Computed values

Calculations on a surface Si atom (bonded to 3 Si, and to C of the adsorbate; 0.4 Å below the adsorbate-free surface's top heavy atom; one of 2 alike) beside the adsorbed product of the step MgCp2 → Mg(C5H5)* + C5H5* on unpassivated silicon (100) in the p(2×2) tilted-dimer structure (at a coverage of 0.85/nm²) with r²SCAN ΔSCF on r²SCAN+rVV10 geometries (remark: its lab check passed, but had no case like this; the product may have lower forms) yield a Si 2p3/2 core ionization energy (relative to the vacuum level of the surface with no adsorbate, calibrated using one experimental peak) of 104.86 eV, a Si 2p3/2 core-level shift with respect to the substrate line of 0.61 eV, an initial-state Si 2p3/2 chemical shift referenced to the substrate signal of 0.65 eV and a core-hole screening contribution to the Si 2p3/2 BE shift relative to the substrate signal of -0.04 eV.